Calculated properties

With hybrid DFT (HSE06), we obtain for Al₂Mo (Cmcm) a density of states within about 0.2 eV of the Fermi level of 0.180 states/eV per atom.

Calculations on the PdSrSb (100) surface (I4₁md) (11.2 Å film) with hybrid DFT (HSE06) yield a density of states within about 0.2 eV of the Fermi level of 0.344 states/eV per atom.

Calculations on the Sn₆GaIn₈ (101̄1) surface (R3̄) (13.6 Å film) with HISS yield a density of states within about 0.2 eV of the Fermi level of 0.371 states/eV per atom.

Calculations on the ZnCaSr₄ (110) surface (P4/mmm) (11.1 Å film) with DFT (PBEsol) (remark: doubtful) yield a density of states within about 0.2 eV of the Fermi level of 1.153 states/eV per atom.

Calculations on the InTi₈ (001) surface (I4/mmm) (7.8 Å film) with DFT (r2SCAN) yield a density of states within about 0.2 eV of the Fermi level of 1.261 states/eV per atom.

With DFT (r2SCAN), we obtain for the PdPt₃ (0001) surface (P6₃/mmc) (7.0 Å film) a density of states within about 0.2 eV of the Fermi level of 1.843 states/eV per atom.

Calculations on a (100) film of Au₃Pd₈ (about 8 Å thick ({510} on the underlying cubic axes), with Ni for the outermost Pd) with DFT (PBEsol) yield a density of states within about 0.2 eV of the Fermi level of 1.459 states/eV per atom, a spin polarisation near the Fermi level of -27.55 % and a largest spin moment on one atom of 0.911 μB.

Calculations on the CuAuYSi₂ (100) surface (I4̄m2) (8.1 Å film) with HSEsol (remark: doubtful) yield a density of states within about 0.2 eV of the Fermi level of 0.309 states/eV per atom.

Calculations on the CuPdV₃ (110) surface (I4mm) (8.5 Å film) with HSEsol yield a density of states within about 0.2 eV of the Fermi level of 0.602 states/eV per atom.

With r²SCAN+SOC, we obtain for the Ru₇Nb₆ (101̄1) surface (R3̄m) (4.4 Å film) a density of states within about 0.2 eV of the Fermi level of 0.985 states/eV per atom.

With DFT (PBEsol), we obtain for Sc2SiTe (R-3m) a density of states within about 0.2 eV of the Fermi level of 0.217 states/eV per atom, a mean Fermi velocity of 5.752 10⁵ m/s, a shear modulus (Hill average) of 40.28 GPa, a Young's modulus (Hill average) of 102.3 GPa, an elastic constant C11 of 121.3 GPa and an elastic constant C12 of 43.19 GPa.

With hybrid DFT (HSE06), we obtain for the GaBa (100) surface (I4/mmm) (7.3 Å film) a density of states within about 0.2 eV of the Fermi level of 0.827 states/eV per atom.

With DFT (PBEsol), we obtain for the Cu₅RuTi₆ (010) surface (Cmm2) (19.6 Å film) a density of states within about 0.2 eV of the Fermi level of 0.800 states/eV per atom.

With DFT (PBEsol), we obtain for TaZr₄C₄ (I4/m) a density of states within about 0.2 eV of the Fermi level of 0.462 states/eV per atom, a shear modulus (Hill average) of 133.7 GPa, a Young's modulus (Hill average) of 330.5 GPa, an elastic constant C11 of 416.0 GPa, an elastic constant C12 of 87.77 GPa and an elastic constant C13 of 119.0 GPa.

With mTASK, we obtain for the (100) surface of SrAg3Ga2 (C2/m) (14.8 Å film) a density of states within about 0.2 eV of the Fermi level of 0.326 states/eV per atom.

Calculations on the CoWGe (101̄0) surface (P6̄2m) (5.2 Å film) with hybrid DFT (HSE06) yield a density of states within about 0.2 eV of the Fermi level of 0.394 states/eV per atom, a spin polarisation near the Fermi level of 11.83 % and a largest spin moment on one atom of 1.997 μB.

Calculations on Ti₃Zr₃GeSi₂ (P6̄2m) with WC yield a density of states within about 0.2 eV of the Fermi level of 0.689 states/eV per atom.

With hybrid DFT (HSE06), we obtain for the CoZr₂Ge₂ (010) surface (C2/m) (5.9 Å film) a density of states within about 0.2 eV of the Fermi level of 0.600 states/eV per atom.

With DFT (PBEsol), we obtain for a (110) film of FeNi (about 10 Å thick ({110} on the underlying cubic axes), with Mn for the outermost Fe) a density of states within about 0.2 eV of the Fermi level of 0.921 states/eV per atom, a spin polarisation near the Fermi level of -61.05 % and a largest spin moment on one atom of 3.765 μB.

With DFT (r2SCAN), we obtain for the AuPtNb (001) surface (Cmcm) (6.9 Å film) a density of states within about 0.2 eV of the Fermi level of 1.140 states/eV per atom.

With DFT (LDA), we obtain for GaIn₂Mg₃Ca₃ (P6̄2m) (remark: doubtful) a density of states within about 0.2 eV of the Fermi level of 0.538 states/eV per atom.

With DFT (PBEsol), we obtain for B2 AlGd (Pm3̄m) a density of states within about 0.2 eV of the Fermi level of 0.456 states/eV per atom, a mean Fermi velocity of 4.170 10⁵ m/s, a spin polarisation near the Fermi level of -25.56 % and a largest spin moment on one atom of 6.811 μB.

Calculations on the GaRuMg (100) surface (Amm2) (14.7 Å film) with DFT (PBEsol) yield a density of states within about 0.2 eV of the Fermi level of 0.484 states/eV per atom.

Calculations on the Al₆CuNiPt₂ (010) surface (Cm) (6.2 Å film) with DFT (r2SCAN) (remark: doubtful) yield a density of states within about 0.2 eV of the Fermi level of 0.391 states/eV per atom.

Calculations on the (010) surface of Ti7Nb3 (C2/m) (9.2 Å film) with hybrid DFT (HSE06) yield a density of states within about 0.2 eV of the Fermi level of 1.093 states/eV per atom.

Calculations on a (100) film of GaZnCuIr (about 10 Å thick, with Au for the outermost Cu) with DFT (PBEsol) (remark: doubtful) yield a density of states within about 0.2 eV of the Fermi level of 0.417 states/eV per atom.

Calculations on the (001) surface of rock-salt YSe (Fm-3m) (11.4 Å film) with DFT (r2SCAN) yield a density of states within about 0.2 eV of the Fermi level of 0.457 states/eV per atom.

Calculations on the ZnCo₂Y₂ (100) surface (Immm) (6.1 Å film) with N12 yield a density of states within about 0.2 eV of the Fermi level of 1.026 states/eV per atom.

Calculations on the Pd₃ZrSc₂ (110) surface (P4/mmm) (4.6 Å film) with hybrid DFT (HSE06) yield a density of states within about 0.2 eV of the Fermi level of 0.684 states/eV per atom.

With DFT (LDA), we obtain for Cr₂V (Cmcm) a density of states within about 0.2 eV of the Fermi level of 0.535 states/eV per atom.

With BEEF-vdW, we obtain for the (010) surface of In2PSb (P21/m) (5.5 Å film) a density of states within about 0.2 eV of the Fermi level of 0.541 states/eV per atom.

Calculations on a (100) film of GaPd₂Y (about 7 Å thick) with DFT (r2SCAN) yield a density of states within about 0.2 eV of the Fermi level of 0.593 states/eV per atom.